Simulation summary

According to r2SCAN with HSE06 band edges, a barium monovacancy (VBa) in Ba3W2O9 (R-3m) (direct coordinates 0 0 0.21, Wyckoff symbol 6c) (remark: By its imaginary polar vibration the perfect crystal would distort at 0 K, and these numbers are for the undistorted form) has a no. of unpaired electrons for defect charge +1 of 1 and a no. of unpaired electrons for defect charge 0 of 0.00.
At the r²SCAN level, Hf3MnIr2 (P4/mmm) shows a principal component of the electric field gradient at the iridium site of -13.2 ×10²¹ V/m² and an asymmetry parameter of the electric field gradient at Ir of 0.00.
At the r²SCAN level, Pd8Au2Al (C2/m) shows a principal component of the electric field gradient at the gold site of -1.35 ×10²¹ V/m², an asymmetry parameter of the electric field gradient at Au of 0.91, a magnitude of CQ(Au) of 17.8 MHz and a highest Au NQR frequency of 10.1 MHz.
According to r²SCAN, Nb4InGeC2 (P-6m2) has an energy above hull (E_hull) of 33 meV per atom.
According to r²SCAN, LaPt4Bi (F-43m) has a principal component of the electric field gradient at the platinum site of -27.8 ×10²¹ V/m² and an asymmetry parameter of the electric field gradient at Pt of 0.00.
According to HSE, a hydrogen monovacancy (VH) in LiCa2C3H (P4/mbm) has a (+1/0) CTL above the VBM of 0.47 eV, a (+1/0) CTL below the CBM of 1.52 eV, a (0/-1) CTL above the VBM of 1.32 eV and a (0/-1) CTL below the CBM of 0.68 eV.
According to r2SCAN+rVV10, MoO3 on Bi2Te3 (remark: unreliable, as it has next to no gap) has a vdW gap width of 2.948 Å.
According to r²SCAN, MgCu2Au (Pmmn) has a principal component of the electric field gradient at the gold site of 6.81 ×10²¹ V/m², an asymmetry parameter of the electric field gradient at Au of 0.65, a magnitude of CQ(Au) of 90.0 MHz and a highest Au NQR frequency of 48.0 MHz.
According to r²SCAN, ThPtAl4Ge2 (R-3m) has a principal component of the electric field gradient at the platinum site of 5.58 ×10²¹ V/m² and an asymmetry parameter of the electric field gradient at Pt of 0.00.
According to r2SCAN with HSE06 band edges, La on Ba's site in BaHfN2 (P4/nmm) (in the growth that favours it most) (remark: further charges may be stable) has a formation energy (EF = Eg/2) of -0.53 eV.
At the HSE level, a complex of a carbon-on-nitrogen substitution and an oxygen-on-nitrogen antisite defect (CN–ON) in sinoite (disilicon dinitride oxide) (remark: C_N–O_N(0) is lower with its parts further apart) shows a (+1/0) CTL above the VBM of 1.83 eV, a (+1/0) CTL below the CBM of 4.76 eV, a (0/-2) CTL above the VBM of 5.18 eV and a (0/-2) CTL below the CBM of 1.41 eV.
According to r2SCAN+rVV10, a tetragonal NbPd3(001)/tetragonal NbAs(001) stack (remark: the work of separation and contact potential missed their lab checks) has an ideal work of separation (W_sep) of 2.86 J m⁻² and a contact potential of 0.38 eV.